When cleavage of oxygen from surface-bound CH3CCHC(CH2)O, with CH3CCHCCH2 and O both staying adsorbed, on θ-CuAl2(001) terminated by aluminum is calculated with rev-vdW-DF2 (remark: not checked against measurements), the reaction energy with each species adsorbed separately is -1.23 eV.
When the reaction O-H* + MoCp2H2 → O-MoH2(C5H5)* + CpH (MoCp2H2 = bis(cyclopentadienyl)dihydridomolybdenum) on amorphous Al2O3 film surface with an areal OH density of 7.2/nm² (lateral cell area 1.11 nm², under 10 Pa of gas) is calculated with transition-state theory on HSE06-D3(BJ)//r2SCAN+rVV10 (remark: r2SCAN+rVV10 missed its lab check on sticking probabilities; one patch of a glass that a learned potential made; the slab has a lower form), the Arrhenius activation energy for reaction from the adsorbed state (250 °C) is 1.75 eV, the log10 of the forward rate constant from the adsorbed state (s⁻¹) at 250 °C is -4.2, the log10(k_rev/s⁻¹) at 250 °C is 8.1 and the log10 of the probability of reaction per gas-surface collision at 250 °C is -10.9.
When the F_i-H_i associate in alpha-quartz silica (charge +1, spin 1/2, about C1 symmetry, nucleus: Si with 4 O at 1.60 to 1.63 Å, 3.06 Å from the atom with the most spin) is calculated with DD-PBE0 on HSE06 geometries (remark: HSE06, which gave the structure, may spread the hole too far; the isotropic part lacks core polarization), the isotropic ²⁹Si hyperfine parameter A_iso is 1.40 MHz and the anisotropic part b of the silicon-29 hyperfine interaction (where A∥ = a + 2b) is -0.62 MHz.
When tungsten vacancy in amorphous Ru46W28N26 (mean of the per-site values) is calculated with r2SCAN (remark: not checked against measurements; a learned potential made the glass; only 2 sites gave a value; sites were chosen for an easy hop of the host's atom), the E_vac^f (reference: elemental bulk W) is 2.12 eV.
When a Zn atom (bonded to 4 O; 3.85 Å from the defect) at an O vacancy (charge 0; the missing O was bonded to 2 Ga and 2 Zn; nearest metals Ga at 1.4 Å, Ga at 1.6 Å, Zn at 2.1 Å, Zn at 2.5 Å and Zn at 3.3 Å) in amorphous In-Ga-Zn oxide (In:Ga:Zn = 1:3:6) is calculated with r2SCAN (remark: such values missed their lab check; a learned potential made the glass), the ⁶⁷Zn quadrupole coupling C_Q (eQV_zz/h) is 24.6 MHz and the electric field gradient asymmetry parameter is 0.45.
We ran r2SCAN+rVV10 on a Pca2_1 HfO2 (011) slab in vacuum (8 cation layers) (polar direction [001], 1×2 periodicity, OH⁻/H⁺ adsorbed on the positive/negative surface, 3 of each ion per 74 Å² cell) (remark: not checked against measurements; it may have no barrier to the lower form; sensitive to the arrangement of H; only metastable) and found that its vacuum level (VL) offset of the +P face with respect to the −P face is 2.22 eV.
We ran PBE0-D3(BJ)/SMD//B3LYP-D4 on the aqueous cleavage of the Si-O bond of SiH3-OSiH3 (a cluster model of hydrogen silsesquioxane) by HF (3 further explicit waters, etchant at 1 mol/L, associative path) (remark: this method missed its lab check) and found that its Gibbs free energy of the reactant complex relative to the separated reactants at 25 °C is 29.7 kJ/mol, its G_rel of the 1st intermediate (adduct, T = 25 °C, referenced to separated reactants) is 51.0 kJ/mol, its ΔG(separated reactants → adduct Int2) at 25 °C is 27.1 kJ/mol and its ΔG of the product complex vs. separated reactants (25 °C) is 21.5 kJ/mol.
When a near-interfacial H_i defect in the SiO2-on-Si(001) structure (model #2) (d = 0.4 Å into Si from interface 2, 2-fold Si coordination for q = +1, 1-fold for q = -1) is calculated with HSE06 (remark: one site in one model; its depth differs with its charge; this method missed its lab check), the thermodynamic transition level ε(+1/-1) relative to the Si valence band maximum is 0.86 eV, the trap level depth Ec − Et for the +1/-1 transition, relative to Ec of silicon is 0.27 eV, the +1/-1 CTL referenced to the VBM of amorphous SiO2 is 4.59 eV and the trap level (+1/-1) below EC of a-SiO2 is 2.88 eV.